Within DFT-PBEsol, MoWNi₈ (P2/m) is found to have an alloy formation enthalpy from the R3̄m parent compounds MoNi₄ and WNi₄ of 0.018 meV atom⁻¹, a Poisson's ratio νH in the Hill approximation of 0.378, a polycrystalline longitudinal elastic wave velocity vl of 5.381 km/s, a vt (polycrystal) of 2.385 km/s and an elastic-constant Debye temperature TD of 353.5 K. As substituting for Ge (site 2 of 7) in SnGe11 (R3) (1 in 44) was studied in DFT-PBEsol, where its ΔE_sub equals 0.45 eV. LaAg₂O₄ (C2/c) was studied in DFT-r2SCAN, where its N(E) within ~0.4 eV of EF equals 0.460 states/eV per atom. Within DFT-r2SCAN, the SrO₃ (1 0 0) surface (Aea2) (thickness t = 8.8 Å) is found to have an ionization potential (IP) of 4.26 eV. A two-dimensional crystal of Hf₂PtSe₃Te₃ was studied in DFT-r2SCAN, where its CBM depth below vacuum equals 4.48 eV. V2SeS3N6Cl4 (P1) was studied in PET-OMat-S+D3(BJ) (machine-learned potential), where its atomic volume equals 18.5 Å^3/atom. K₂LiAgTiS₄ (P1) was studied in DFT-r2SCAN, where its alloy formation enthalpy from the P1 parent compounds K₂Ag₂TiS₄ and K₂Li₂TiS₄ equals 6.297 meV atom⁻¹. Neutral Mg_{Ti} in MgTi₂Pt₂ (P4/mbm) (pure-element reservoirs, 30-atom supercell) was studied in MACE-MPA-0 (machine-learned potential), where its defect formation enthalpy ΔHf equals 0.15 eV. Within PET-OMAD-S (machine-learned potential), Ba_{La} (next to 4 Ga and 10 La) in La₈FeGa₂ (P1̄) (1 out of 24) is found to have a ΔE_sub of 0.46 eV. The (001) surface of K2NiF4-type Ca2SiO4 (I4/mmm) (17.4 Å film) was studied in DFT-HSE06, where its surface energy σ equals 0.80 J m⁻². K₂C₄N₄IBr (C2/m) was studied in SCAN, where its CBM effective mass equals 1.38 m0. Within DFT-HSE06, Zr₂Ni₂InSb (I4̄2d) (remark: doubtful) is found to have a mh* (harmonic average over directions) of 0.580 m0.